Calculated properties

the reaction CH2N* → HCN* + H* on Mo(110) | r2SCAN+rVV10//rev-vdW-DF2 (remark: the same calculation in rev-vdW-DF2 missed its lab check) | forward activation barrier from the adsorbed reactant: 0.31 eV